Simulation summary

According to hybrid DFT (HSE06), interstitial hydrogen in amorphous InGaZnO₄ quenched at 270 K/ps (Fermi energy at EC, chemical potential set by ½H₂) (remark: a learned potential made the glass; not checked against measurements) has a standard deviation of the site-dependent formation energy for the charge state q = +1 of 0.24 eV and a formation energy standard deviation across sites (charge -1, -1 state restricted to the hydride) of 0.35 eV.